{"compound": "NaTaOCl4", "system": "2D form", "method": "r2SCAN", "electron affinity χ [eV]": 4.93}